Calculated properties

- 2H-CuYO₂ (space group P6₃/mmc, hexagonal), Cd_Y defect, on 1 of 8 sublattice sites: PBEsol total spin magnetic moment of the cell 1 μB, maximum site-projected spin moment 0.086 μB
- PtSbAs (space group P213): PET-MAD-S 1.6 (machine-learned potential) longitudinal sound speed in the polycrystalline material 4.339 km/s, isotropic aggregate V_S 2.472 km/s, Debye temperature Θ_D from the average sound velocity 298.3 K
- cubic CoRhMnSi (space group F-43m, cubic): MACE-MPA-0 (machine-learned potential) (remark: without LO-TO splitting) highest phonon wavenumber at q = 0 (without LO–TO splitting) 291 cm⁻¹
- tetragonal Tl₆SI₄ (space group P4/mnc, tetragonal): CAM-B3LYP calculated max. energy gap near E_F 4.741 eV, calculated HOMO-LUMO energy gap ΔE_HL 4.741 eV; vs lab value: band gap 2.04 eV (direct)
- rhombohedral BiMg₅ (10-10) surface (space group R32, rhombohedral), slab thickness = 6.4 Å: HSE03 (remark: doubtful) D(E) averaged from about 0.2 eV below to about 0.2 eV above E_F 0.327 states/eV per atom
- hexagonal SnLaMg (space group P6₃/mmc, hexagonal), Mg_Sn× defect, 36-atom host supercell: HISS D(E) averaged from about 0.4 eV below to about 0.4 eV above E_F 0.427 states/eV per atom
- HfTiS3Se (space group Cm), Te substituting for S (site 6 of 6), 1 in 18: r2SCAN+D3(BJ) substitution energy 1.25 eV
- Mg5YAg6 (space group P2/m), (001) surface, 21.3 Å film: HSE06 D(E) averaged from about 0.2 eV below to about 0.2 eV above E_F 0.330 states/eV per atom
- hexagonal Ga₃NiRh₂Hf₃ (10-10) surface (space group P-62m, hexagonal), slab thickness = 18.4 Å: r2SCAN mean nearest-neighbour distance 2.593 Å, film thickness (nucleus to nucleus) 16.71 Å, minimum atomic pair distance r_min 2.467 Å
- orthorhombic Ni₂CaO₅ (space group Pmmn, orthorhombic), Pt_Ni defect, on 1 of 8 sublattice sites: PBEsol D(E) averaged from about 0.4 eV below to about 0.4 eV above E_F 0.528 states/eV per atom, DOS spin polarization near E_F -11.82 %, total spin magnetic moment of the cell 5.32 μB, maximum site-projected spin moment 0.628 μB
- rhombohedral MnSc₃N (space group R-3c, rhombohedral): WC (remark: doubtful: it includes the strain energy of another functional's geometry) heat of formation -0.82 eV per atom
- monoclinic Ga₂V₂Nb (001) surface (space group C2/m, monoclinic), slab thickness = 4.8 Å: vdW-DF-C09 magnetic moment per atom 0.77 μ_B/atom